Crystal, Symmetry, Case, Theory, Remark, Result
Y6RhTe2, P31m, "sulfur replacing tellurium (S_Te), 1 in 6", r2SCAN+SOC, -, electronic DOS in a window of about ±0.4 eV centered on the Fermi energy 0.938 states/eV per atom
PdAl2, Fm-3m, "Pb substituting for Al, 1 in 32", HSE, doubtful, electronic DOS in a window of about ±0.4 eV centered on the Fermi energy 0.273 states/eV per atom
LaCo4B4, P42/n, -, r2SCAN+SOC, -, electronic DOS in a window of about ±0.4 eV centered on the Fermi energy 0.507 states/eV per atom
Ta4CuTe4Se4, F-43m, "neutral selenium-on-tellurium antisite (Se_Te), 52-atom cell", TM, -, electronic DOS in a window of about ±0.4 eV centered on the Fermi energy 0.686 states/eV per atom
Pb2AsI, R3m, "sulfur replacing arsenic (S_As), 1 in 7", HSE, -, electronic DOS in a window of about ±0.4 eV centered on the Fermi energy 0.182 states/eV per atom
PdAu2Sn2, C2/c, "neutral tin-on-palladium antisite (Sn_Pd), 30-atom cell", GGA-PBEsol, -, electronic DOS in a window of about ±0.4 eV centered on the Fermi energy 0.356 states/eV per atom
Ti5Mo3, Pmm2, "neutral boron at an interstitial site (B_i), 32-atom cell", LDA, -, electronic DOS in a window of about ±0.4 eV centered on the Fermi energy 1.331 states/eV per atom
Mg3Y3Cu2Ga, P31m, "neutral gallium-on-magnesium antisite (Ga_Mg), 27-atom cell", HSE, -, electronic DOS in a window of about ±0.4 eV centered on the Fermi energy 0.543 states/eV per atom
Fe2Si (diiron silicide), P-3m1, "palladium replacing iron (Pd_Fe) (next to 2 Fe and 6 Si), 1 in 24", GGA-PBEsol, -, electronic DOS in a window of about ±0.4 eV centered on the Fermi energy 0.650 states/eV per atom; spin polarization around the Fermi energy 20.88 %; net magnetic moment of the simulation cell (spin only) 26.04 Bohr magnetons; maximum spin magnetic moment on a single atom 2.617 Bohr magnetons
Cs4CuNi3As4, P1, -, HSE, -, electronic DOS in a window of about ±0.4 eV centered on the Fermi energy 0.372 states/eV per atom
ScAuIn, P-62m, -, optB88-vdW, -, electronic DOS in a window of about ±0.4 eV centered on the Fermi energy 0.442 states/eV per atom
HfCoSi, Pnma, "cadmium replacing hafnium (Cd_Hf), 1 in 8", GGA-PBEsol, -, electronic DOS in a window of about ±0.4 eV centered on the Fermi energy 0.685 states/eV per atom
Sc2HfPt9, P4/mmm, "neutral hafnium-on-scandium antisite (Hf_Sc), 24-atom cell", SCAN, -, electronic DOS in a window of about ±0.4 eV centered on the Fermi energy 0.415 states/eV per atom
Hf2Pt9In, P4/mmm, -, r²SCAN, -, electronic DOS in a window of about ±0.4 eV centered on the Fermi energy 0.388 states/eV per atom
A15 Ta3Au, Pm-3n, "Fe substituting for Au, 1 in 8", HSE, -, electronic DOS in a window of about ±0.4 eV centered on the Fermi energy 0.826 states/eV per atom
Co2Pt3, I4/mmm, -, HISS, -, electronic DOS in a window of about ±0.4 eV centered on the Fermi energy 0.272 states/eV per atom; spin polarization around the Fermi energy -23.65 %; maximum spin magnetic moment on a single atom 2.473 Bohr magnetons